- CH2NH2 on N/Ti-terminated TiN(100): rev-vdW-DF2 shortest bond from adsorbate C to surface Ti 2.24 Å, shortest bond from adsorbate N to surface Ti 2.27 Å, C-H bond length within the adsorbate 1.10 Å, C-N bond length within the adsorbate 1.52 Å, N-H bond length within the adsorbate 1.02 Å